Q: What does r²SCAN+rVV10 give for the band of the antisymmetric C-H stretch of CH3 bonded to C (4 modes per cell) at the reacting site after the step O-H* + SiMe3(NEt2) → O-SiMe2(NEt2)* + CH4 on amorphous SiO2 with 4.1 OH/nm² (1.5 nm² supercell) (remark: not checked against measurements; one small patch, and a learned potential made the glass; the product may have lower forms)?
A: The surface-normal component of the infrared intensity per cell is 15 km/mol.